Computed values

LDA predicts that Cs2PbCl2At2 (I4/mmm) (+2% uniaxial strain along [110], other dimensions held) has an E(ε) − E(0) of 1.854 meV/atom and a uniaxial normal stress (compression negative) of 0.700 GPa.
r2SCAN50 gives InGa2Al3Sb6 (P3m1) (-2% biaxial strain in the (11-20) plane) a calculated smallest direct gap of 2.766 eV.